Calculated properties

| compound | symmetry | system | theory | result |
|---|---|---|---|---|
| Cs2SnBrClI4 | I4mm | +1.5% biaxial strain in the (001) plane | MS2 | mean electron mass 0.38 electron masses |
| rock-salt EuS | Fm-3m | +0.8% uniaxial strain along [111] | PBEsol | mean Fermi velocity 1.484 10⁵ m/s; largest spin moment on one atom 6.750 μB |
| iron | Fm$\bar{3}$m | - | LDA | density of states within about 0.2 eV of the Fermi level 1.540 states/eV per atom; mean Fermi velocity 3.949 10⁵ m/s |
| Cd6S3Se2Te | Cm | - | PBEsol | energy of formation -0.54 eV per atom |